Computed values

monoclinic Sr2BiScO6 (space group P21/c, #14), Sc antisite on the Bi site by r2SCAN with HSE06 band edges -> ε(1−/2−) − E_v 1.33 eV, E_c − ε(1−/2−) 2.38 eV